First-principles data

DFT (r2SCAN) predicts that the (10$\bar{1}$0) surface plane of HfTiInN (hafnium titanium indium nitride) in P$\bar{3}$m1 (8.2 Å slab) has a computed energy band gap of 0.00 eV.

MS1 predicts that Hg substituting for Al (site 4 of 4) in Al4N2PAs in R3m (1 in 16) has a DOS within ~0.4 eV of E$_{F}$ of 0.086 states/eV per atom.

r2SCAN+SOC predicts that a Pd-on-Ag substitution in ScAgZn$_{2}$ intermetallic in F$\bar{4}$3m (1 out of 8) (remark: doubtful: it includes the strain energy of another functional's geometry) has a ΔE$_{sub}$ of -1.04 eV.

hybrid DFT (HSE06) predicts that an Al-on-Zn substitution in MgCdZn$_{2}$O$_{4}$ (magnesium cadmium zinc oxide) in Pmm2 (1 out of 8) (remark: doubtful: it includes the strain energy of another functional's geometry) has a ΔE$_{sub}$ of -2.93 eV.

DFT (LDA) predicts that the (100) surface of NiSe in P42/mnm (9.6 Å film) has a DOS within ~0.2 eV of E$_{F}$ of 1.001 states/eV per atom.

BEEF-vdW gives Nb substituting for Ta in Ta3Mn in Pm-3n (1 in 24) (remark: doubtful: it includes the strain energy of another functional's geometry) a ΔE$_{sub}$ of 0.01 eV.

DFT (PBEsol) gives scheelite-type praseodymium arsenate a magnetic moment of 0.33 μB/atom.

DFT (PBEsol) gives SiGe4C3 in I-42m a bulk modulus B of 146 GPa.

DFT (r2SCAN) gives Cu$_{3}$AgPb$_{2}$Te$_{6}$ (copper silver lead telluride) in P1 an average volume per atom of 30.9 Å^3/atom.

OFR2 gives AuCu$_{2}$Zn intermetallic in F222 a computed energy band gap of 0.00 eV.

PBEsol+D3(BJ) gives a 2D slab of NaCN$_{4}$H$_{3}$O in Pmma (2 ML) a computed direct gap E$_{g}$,dir of 4.750 eV.

PET-OMat-S (machine-learned potential) predicts that Cd$_{4}$Zn$_{6}$Te$_{3}$SSe$_{6}$ in Pm has an average volume per atom of 27.4 Å^3/atom.

MS-PBEl predicts that RuAl$_{12}$ intermetallic in Im$\bar{3}$ has a DOS within ~0.4 eV of E$_{F}$ of 0.269 states/eV per atom.

DFT (r2SCAN) gives Ti$_{2}$Pd$_{3}$In intermetallic in P$\bar{3}$m1 a lattice parameter a of 4.495 Å and a cell length c of 11.18 Å.

HSE12 gives a Sn-on-Si substitution in SrPt$_{3}$Si$_{2}$ (strontium platinum silicide) in P6/mmm (1 out of 12) a DOS within ~0.4 eV of E$_{F}$ of 0.366 states/eV per atom.

DFT (PBEsol) predicts that a Hf-on-Ti substitution (next to 2 Ge, 2 Mo, 3 Si and 4 Ti) in Ti$_{5}$Mo$_{5}$Ge$_{3}$Si$_{3}$ in Cm (1 out of 10) has a DOS within ~0.4 eV of E$_{F}$ of 0.571 states/eV per atom.